When Pr2NiTiO6 (space group Fm-3m) (external pressure of 4 GPa) is calculated with PBEsol, the a-axis length is 7.599 Å, the volumetric mass density is 7.333 g/cm3, the mean NN distance is 2.055 Å, the minimum first-shell coordination distance d_min of Ni is 1.897 Å, the d_max from Ni to its first coordination shell is 1.897 Å and the volumetric strain is -1.948 %.